Calculated properties

[DFT (PBEsol)] Co diffusion along the (11-22)[1-100] symmetric tilt grain boundary in hcp Ru (remark: the same calculation in r2SCAN missed its lab check): Q = E_f + E_m along [1-100] (E_f = 0 if no defect must form) = 4.52 eV, Q = E_f + E_m along [11-2-3] (E_f = 0 if no defect must form) = 3.82 eV, minimum activation energy over directions, referenced to bulk diffusion = -1.37 eV, effective boundary activation energy with segregation, Q_gb + E_seg, minus the bulk activation energy (lowest-Q direction) = -1.47 eV
[r2SCAN meta-GGA] Ga diffusion along the Σ5 (310)[001] symmetric tilt grain boundary in fcc Rh (remark: this method missed its lab check): Q = E_f + E_m along [1-30] (E_f = 0 if no defect must form) = 1.59 eV